Crystal, Symmetry, System, Functional, Remark, Result
Pt_i in amorphous Ni60Nb40, -, "seeded in the largest open-volume sites and relaxed, site-averaged", r²SCAN, a learned potential made the glass, atoms-in-molecules (AIM) charge on Pt in its relaxed site -1.30 e; Pt Bader volume at the local minimum 19.1 Å³; atomic magnetic moment of Pt at a local energy minimum 0 μ_B; nearest-neighbour distance from Pt at its equilibrium position 2.49 Å
Pt on Ru's site in amorphous Ru80P20, -, mean over sites, r²SCAN, a learned potential made the glass, "Q_B(Pt) -0.51 e; atomic volume of Pt from Bader analysis 16.6 Å³; Pt magnetic moment 0 μ_B; d_min(Pt–X), X = any neighbouring atom 2.38 Å"
clean Pt(111) surface, -, "surface Pt atom (bonded to 9 Pt, and to O of the adsorbate; level with the adsorbate-free surface's top heavy atom; one of 3 alike) beside intact adsorbed O2, 0.94 nm⁻² coverage", r2SCAN on r2SCAN+rVV10 geometries, -, "Bader atomic charge q(Pt) in the electronic ground state 0.15 e; QTAIM charge of Pt in the presence of the core hole, including the hole's charge 0.17 e; spread of the Pt 4f7/2 initial-state shifts across like atoms (highest minus lowest) 0.20 eV"
Pt_i in amorphous Si2N2O, -, "charge +2 e, most stable site in each amorphous cell, cell-averaged", r²SCAN, a learned potential made the glass; the guest binds to a flaw of the glass in some cells, Q_B(Pt) 0.64 e; N↑ − N↓ 0.0 μ_B
titanium aluminum carbide (Ti2AlC), P63/mmc, migration of the Pt interstitial, r²SCAN, -, platinum Bader net charge in the minimum-energy state -3.51 e; magnetic moment of Pt in the lowest-energy state 0 μ_B; defect relaxation volume in the ground state 13.5 Å³; shortest Pt-Al distance in the lowest-energy state 2.31 Å; shortest Pt-Ti distance in the lowest-energy state 2.85 Å
TiC, Fm-3m, "added Pt atom, having taken the site of one C, which it pushed off", r²SCAN, -, net Bader charge of platinum -0.86 e; local magnetic moment on Pt 0 μ_B; defect relaxation volume 23.4 Å³; closest Pt-C contact 2.06 Å; closest Pt-Ti contact 2.39 Å
clean Rh(111) surface, -, "Pt atom (in C8H13Pt; bonded to 7 C) of the adsorbed product of the step Pt(MeCp)Me3 → Pt(MeCp)Me2* + Me*, 1.01 nm⁻² coverage", r2SCAN on r2SCAN+rVV10 geometries, the product may have lower forms, Bader atomic charge q(Pt) in the electronic ground state 0.37 e; spin magnetic moment localised on the platinum site in the ground state (GS) 0.40 μ_B
palladium silicide (Pd2Si), P-62m, "Pt diffusion via vacancies, occupying the Pd lattice site, associated with a missing Pd atom", r²SCAN, -, platinum Bader net charge in the minimum-energy state -1.27 e; magnetic moment of Pt in the lowest-energy state 0 μ_B; defect relaxation volume in the ground state -5.3 Å³; shortest Pt-Si distance in the lowest-energy state 2.37 Å; shortest Pt-Pd distance in the lowest-energy state 2.85 Å